Calculated properties

| Formula | Space group | Case | Theory | Remark | Result |
|---|---|---|---|---|---|
| α-Al2O3 | - | H_i center, N_defect = 1e20 cm^-3, charge state -1, free-carrier scattering omitted | PBEsol (partly with r2SCAN force constants) + T-matrix and Boltzmann transport | the same calculation in r2SCAN missed its lab check on dopants that give free carriers; the defect's scattering is probably a little low | average inverse phonon lifetime due to defects at 2 THz 0.69 ns⁻¹; average inverse phonon lifetime due to defects at 3 THz 3.6 ns⁻¹; average inverse phonon lifetime due to defects at 4 THz 12 ns⁻¹; average inverse phonon lifetime due to defects at 6 THz 98 ns⁻¹; average inverse phonon lifetime due to defects at 8 THz 120 ns⁻¹; average inverse phonon lifetime due to defects at 12 THz 140 ns⁻¹ |
| Cu on Ta's site in amorphous Ta2N | - | mean over sites | PBEsol on r2SCAN geometries | not checked against measurements; a learned potential made the glass; some hops differ from the host atom's; only 1 site gave a value; sites were chosen for an easy hop of the host's atom | impurity–vacancy binding energy with a neighboring V_Ta (positive values mean attraction) -0.11 eV; activation energy of the vacancy hop relative to that of Ta itself (difference in barriers minus vacancy binding) -0.23 eV |
| an O vacancy with added N near the interface of amorphous Al2O3 on bixbyite In2O3(001) | - | 0.0 Å into the bixbyite In2O3 from interface 1 | TASK | one site in one model; includes a wider rearrangement of the stack; the same calculation in HSE06 missed its lab check | EV-referenced ε(+3/+2) of bixbyite In2O3 0.93 eV; EV-referenced ε(+3/0) of bixbyite In2O3 0.73 eV; EV-referenced ε(+2/0) of bixbyite In2O3 0.64 eV |
| α-cristobalite SiO2(101) with 4.9 single silanols per nm², then modified (added HCl: 1.2 per nm²) | - | recoil ejection of Cl from the surface, kick along the outward normal to the Cl atom, which has no covalent bonds to the surface and is outermost, 1.63 nm² cell at 0 K, one trajectory after a recoil of 6.161 eV | r2SCAN molecular dynamics | - | Cl restoring force (t = 8.8 fs) 1.17 eV/Å; Cl restoring force (t = 19.3 fs) 1.29 eV/Å; Cl restoring force (t = 28.3 fs) 1.20 eV/Å; Cl restoring force (t = 38.8 fs) 0.97 eV/Å; Cl restoring force (t = 49.3 fs) 0.80 eV/Å; Cl restoring force (t = 61.3 fs) 0.62 eV/Å |
| MnP-type NiSi(010) / N-terminated rock-salt TaN(111) (7 atomic planes) / MnP-type NiSi(010) junction | - | stack listed bottom to top, 3:10:3 surface unit cells, maximum strain 2.3%, twist between close-packed rows of successive crystals 7° then 7° | r2SCAN + Landauer transport | this method missed its lab check on sharp joins of pure metals; an idealized interface; a layer is distorted or partly rebuilt | resistance–area product (RA) 8.05 fΩ m²; 1 − T̄ (T̄ = mean electron transmission probability) 81.6 %; G/A (Landauer) 0.1014 ×10¹⁵ S/m² |
| rearranged form of bare monoclinic HfO2(001), after adsorbing 0.9 HBr per nm² | - | reaction HBr(g) → HBr(surface, split or whole), 1.05 nm² cell | r2SCAN+rVV10 | not checked against measurements | ΔEr averaged over coverage from 0 to this value -2.96 eV |
| CO on 2×1-reconstructed Si0.5Ge0.5(100) with both atoms of each dimer capped by one H | - | coverage 0.82 per nm², reacted: its C on 1 Ge and 1 Si, inserted into a surface bond, and in the surface 1 Ge-Si bond opened | HSE06-D3//r2SCAN+rVV10 | not checked against measurements; one random arrangement of the alloy; other products may be lower | adsorption energy with surface reaction, referenced to the gas-phase molecule (exothermic negative) -0.16 eV |
| gaseous [Mg(OiPr)2]2 | - | - | PBE0-D3(BJ) | - | magnitude of the dipole moment 0.29 D; E_HOMO -6.68 eV; computed HOMO-LUMO energy gap 5.95 eV; ZPE 1032.5 kJ/mol; S°(298 K) 732 J/(mol K); harmonic frequency of the strongest IR band 1269 1/cm |
| uncovered (0001) face of ruthenium | - | N atom (in C6H18HfN3; bonded to 2 C and Hf, and to Ru of the surface; one of 2 alike) of the adsorbed product of the step Hf(NMe2)4 → Hf(NMe2)3* + NMe2*, adsorption density 0.99 nm⁻² | PBEsol ΔSCF on r2SCAN+rVV10 geometries | not checked against measurements; the product may have lower forms | N 1s core-electron binding energy shift (ΔCEBE) from N attached to 2 C and one Hf in an isolated Hf(NMe2)4 molecule after adding the work function of the surface without adsorbate 0.79 eV |
| free-standing (112) slab of tetragonal (P42/nmc) Hf0.5Zr0.5O2 with 8 cation layers | - | orientation given in the axes of a 3.6 × 3.6 × 5.2 Å cell, Hf planes alternating with Zr planes, 3 HCl per surface, in-plane cell area 37 Å² | one-shot HSE06 on r2SCAN+rVV10 orbitals and geometries | not checked against measurements; it may have no barrier to the lower form; rough, as the bare film leaves this phase; only metastable | energy of adsorption on the initially bare film, per HCl (negative when energetically favoured) -1.155 eV |
| Cu(cyclo[CCHCHCHCH]) adsorbed on Al-terminated θ-CuAl2(001) | - | - | rev-vdW-DF2 | - | q_ads (Bader) -1.98 e; adsorbate-induced work function change, one adsorbate per 1.46 nm² -0.24 eV; ω_max of the adsorbate (harmonic) 3124 1/cm |
| reaction RhO2(g) + e⁻ → RhO⁺(g) + O(g) + 2e⁻ | - | - | r2SCAN-D4//ωB97X-D3(BJ) | not checked against measurements | thermochemical reaction threshold ΔE(0 K) 13.46 eV |
| clean h-La2O3(0001) surface | - | surface O atom (bonded to 6 La; 2.0 Å below the adsorbate-free surface's top heavy atom) beside the adsorbed product of the step MoO2Cl2 → MoO2Cl* + Cl*, adsorption density 0.83 nm⁻² | r2SCAN on r2SCAN+rVV10 geometries | the product may have lower forms; a little less sure, as it converged slowly | O Bader charge (core-hole state, incl. hole charge) -0.87 e |
| low-density amorphous InGaZnO4 (5.24 g/cm³) | - | O atom (bonded to 1 In, 2 Ga and 1 Zn at 1.91 to 2.21 Å), non-defective cell, melt-quench realization 1 | r2SCAN with semicore states | such values missed their lab check; a learned potential made the glass | ¹⁷O quadrupole coupling constant (C_Q) 3.90 MHz |
| polar orthorhombic (Pca21) Hf0.5Zr0.5O2 with Ce on 6.25% of the cation sites | - | (001) film at -3% biaxial strain, one quasi-random Hf15Zr15Ce2O64 cell, single domain, axis 1 the long one and 3 along the polarization as counted from fluorite | PBEsol | not checked against measurements | C11 452 GPa; C22 386 GPa; C33 418 GPa; C23 161 GPa; C13 154 GPa; C12 214 GPa |
| TiO2:B (rutile, 2 B_Ti + 1 V_O in 8 f.u.) | - | lowest-energy configuration in the search, zero-stress geometry, symmetry P1, a ≤ b along the parent rutile axes | r2SCAN+rVV10 | not checked against measurements; the rutile cell is probably only metastable | lattice constant a 4.576 angstrom; b-axis lattice constant 4.646 angstrom; unit cell parameter c 2.933 angstrom; unit-cell volume per formula unit (V/Z) 31.17 Å³; largest deviation of α, β or γ from 90° 0.8 ° |
| oxygen interstitial (O_i) in a-In-Ga-Zn-O with In:Ga:Zn = 1:1:2 | - | site with a peroxide configuration at q = 0, O–Ga = 1.94 Å and O–Zn = 1.98, 2.24 Å on one O, O–Zn = 2.09, 2.22 Å on the other | HISS | a learned potential made the glass; not checked against measurements, and a related check on crystals missed; a single hole may be bound too weakly; one site in one model | effective correlation energy U_eff -1.19 eV |
| (001)-(2×1) surface of Si0.75Ge0.25 strained to silicon (−1.0%), hydrogen-terminated away from the reaction site | - | reaction Ge2H6(g) → GeH3* + GeH3* (dissociative adsorption; GeH3 goes to the Ge atom and GeH3 to the Si atom) at the two atoms of one dimer (bare Si and bare Ge), in-plane supercell area 2.36 nm² | transition-state theory on rev-vdW-DF2//r2SCAN+rVV10 | r2SCAN+rVV10 missed its lab check on barriers; one random arrangement of the alloy | log10 of the rate in s⁻¹ per unoccupied site for gas-phase reactant at 1 Torr crossing the barrier at 400 °C -0.3; log10 of the rate in s⁻¹ per unoccupied site for gas-phase reactant at 1 Torr crossing the barrier at 600 °C 0.2; log10 of the rate in s⁻¹ per unoccupied site for gas-phase reactant at 1 Torr crossing the barrier at 800 °C 0.6; log10 of the rate in s⁻¹ per unoccupied site for gas-phase reactant at 1 Torr crossing the barrier at 1000 °C 0.9; lg(k/s⁻¹), adsorbed state → TS, at 400 °C 7.1; lg(k/s⁻¹), adsorbed state → TS, at 600 °C 8.4 |
| bare Si(100), with buckled dimers (p(2×2)) | - | reaction GeH4 → GeH3* + H*, 1.18 nm² cell, gas at 10 Pa | transition-state theory on rev-vdW-DF2//r2SCAN+rVV10 | this method missed its lab check on sticking probabilities; a lower path may exist | log10 of the net rate per site in s⁻¹ at 150 °C, ignoring competing reactions 1.9; log10 of the net rate per site in s⁻¹ at 250 °C, ignoring competing reactions 1.8; log10 of the net rate per site in s⁻¹ at 350 °C, ignoring competing reactions 1.8; log10 of the net rate per site in s⁻¹ at 450 °C, ignoring competing reactions 1.8 |
| gas-phase dissociation ReO3Me → ReO2Me + O | - | - | CCSD(T)//ωB97X-D3(BJ) | not checked against measurements | bond dissociation energy (BDE) at 0 K 6.55 eV |
| uncovered (111) face of aluminum | - | C atom (in C8H10O2Ru; bonded to 2 H, C and Ru; one of 2 alike) of the adsorbed product of the step Ru(dmbd)(CO)3 → Ru(dmbd)(CO)2* + CO* (dmbd = 2,3-dimethylbutadiene), adsorption density 0.91 nm⁻² | r2SCAN on r2SCAN+rVV10 geometries | the product may have lower forms | ground-state partial charge on C from Bader analysis -0.14 e; C Bader charge (core-hole state, incl. hole charge) -1.22 e; adsorbate's uptake of Bader electrons in response to core ionisation (overstates the charge transfer) 0.71; highest minus lowest initial-state C 1s core-level shift (CLS) among like atoms 0.20 eV |
| interstitial Cu atom in amorphous hydrogenated silicon nitride, a-SiN:H, containing 20 at.% H | - | charge q = 0, average of all cells | r2SCAN | not checked against measurements; the glass is a bond-switching model; charge or spin leaves the guest in some cells; the guest binds to a flaw of the glass in some cells | Em for migration 10 Å away from the lowest-energy site 1.57 eV |
| abstraction SiH3N(CH3)2(g) + H(g) → SiH3N(CH2)(CH3)(g) + H2(g) | - | - | transition-state theory with Eckart tunneling on PW6B95-D3(BJ)//ωB97X-D3(BJ) | - | base-10 logarithm of the limiting high-pressure rate constant k∞ in cm³ molecule⁻¹ s⁻¹ at 100 °C -11.4; base-10 logarithm of the limiting high-pressure rate constant k∞ in cm³ molecule⁻¹ s⁻¹ at 200 °C -11.2; base-10 logarithm of the limiting high-pressure rate constant k∞ in cm³ molecule⁻¹ s⁻¹ at 300 °C -11.1; base-10 logarithm of the limiting high-pressure rate constant k∞ in cm³ molecule⁻¹ s⁻¹ at 400 °C -10.9 |
| cubic C | No. 227 | nearest-neighbor C_i–H_i pair, lowest-energy structure taken separately for each charge | HSE06 | - | ΔE^f (q = -1, EF = Ev, hydrostatic, ΔV/V0 = -1.5%) 569 meV; ΔE^f (q = -1, EF = Ev, hydrostatic, ΔV/V0 = +1.5%) -555 meV; E_f(ε) − E_f(0) for charge state q = -1 with EF at the VBM, biaxial strain ε = -2% in the (001) plane, most favorable orientation 366 meV; E_f(ε) − E_f(0) for charge state q = -1 with EF at the VBM, biaxial strain ε = +2% in the (001) plane, most favorable orientation -1942 meV; formation enthalpy change of the defect in charge state -1 with uniaxial loading along [110] to -1% strain, preferred orientation, Fermi energy at the valence-band edge 55 meV; formation enthalpy change of the defect in charge state -1 with uniaxial loading along [110] to +1% strain, preferred orientation, Fermi energy at the valence-band edge -513 meV |
| individual iridium atom adsorbed on the (110) surface of tantalum under an equibiaxial compressive strain of 1.5% | - | - | transition-state theory on RPBE with r2SCAN+rVV10's prefactor | not checked against measurements | rate constant k_hop(25 °C) per path, easiest direction 0.71 s⁻¹; rate constant k_hop(100 °C) per path, easiest direction 210 s⁻¹; rate constant k_hop(250 °C) per path, easiest direction 130000 s⁻¹; rate constant k_hop(400 °C) per path, easiest direction 4.8e+06 s⁻¹ |
| fragmentation of an isolated ZnCl2(C2H4) molecule into ZnCl2⁻ and C2H4 upon electron attachment | - | - | r2SCAN-D4//ωB97X-D3(BJ) | not checked against measurements | thermochemical reaction threshold ΔE(0 K) -0.84 eV |
| gas-phase silylation reaction ZrCl4 + Si2H6 → Zr(SiH3)Cl3 + SiH3Cl | - | - | ωB97X-D3(BJ) | - | distance between the newly bonded Zr and Si atoms in the first product 2.69 angstrom; Zr-Si Mayer BO (bond formed, product 1) 0.97; Hirshfeld charge q(Zr) in the first product 0.56 e; new Si–Cl bond length in the second product 2.05 angstrom; Mayer bond order of the second product's new silicon–chlorine bond 1.13; Si Hirshfeld charge (product 2) 0.34 e |
| a free-standing (001) film of 8 cation layers cut from monoclinic (P21/c) ZrO2 | - | with 2 H2O taken up on each face per 27 Å² cell | r2SCAN+rVV10 | not checked against measurements | cation layer 1–2 spacing change vs. bulk (layer 1 at surface, avg. of both sides) 1.0 %; cation layer 2–3 spacing change vs. bulk (layer 1 at surface, avg. of both sides) 0.0 %; cation layer 3–4 spacing change vs. bulk (layer 1 at surface, avg. of both sides) 0.1 %; cation layer 4–5 spacing change vs. bulk (layer 1 at surface, avg. of both sides) -0.1 % |
| solid Hf(C14H20NSi2)(NMe2) (C14H20NSi2 has SMILES C[Si](C)([N-][Si](C)(C)[c-]1cccc1)[c-]1cccc1) | - | molecular crystal, space group P21/c, Z = 4 in the primitive cell, hypothetical structure based on the Zr analogue | rev-vdW-DF2 | this method missed its lab check on differences between like compounds; this functional's sublimation energies depend on the pseudopotentials | ΔE_sub (static, no vibrations) 120.3 kJ/mol; estimated sublimation enthalpy ΔH_sub at 298 K (static ΔE_sub − 2RT) 115.3 kJ/mol; rigid-molecule static sublimation energy (in-crystal molecular geometry) 123.3 kJ/mol; molecular relaxation energy (gas-phase minimum minus isolated molecule at its crystal geometry) -3.0 kJ/mol |
| amorphous Al2O3 on an amorphous InGa3Zn2O8 substrate | - | O atom (bonded to 1 Ga at 1.87 Å, 1 Hf at 1.97 Å and 1 Zn at 2.01 Å; bonded to the added Hf; 1.4 Å into the amorphous InGa3Zn2O8 from the interface) at Hf on Ga's site with added H (charge +2; 2.5 Å into the amorphous InGa3Zn2O8 from the interface) in a stack | PBEsol ΔSCF on HSE06 geometries | atoms' shifts narrowly missed their lab check; one small model of the interface; includes a wider rearrangement of the stack | defect-induced shift in the O 1s binding energy of the same atom 0.22 eV; initial-state contribution to the O 1s core-level shift relative to the same atom without the defect 0.27 eV; final-state relaxation contribution to the O 1s BE shift vs. the same atom with no defect -0.05 eV |
| the gas-phase dissociative ionization e⁻ + Si(NH2)(NMe2)2 → Si(NMe2)2⁺ + NH2 + 2 e⁻ | - | - | r2SCAN-D4//ωB97X-D3(BJ) | not checked against measurements | thermochemical reaction threshold ΔE(0 K) 9.82 eV |
| O vacancy near the amorphous Al2O3/β-Ga2O3(-201) interface | - | 1.1 Å into the β-Ga2O3 from interface 1 | TASK | one site in one model; shallow levels aren't counted | stable charge with the Fermi level at the VBM of β-Ga2O3 2 e; stable charge with the Fermi level at the CBM of β-Ga2O3 0.00 e |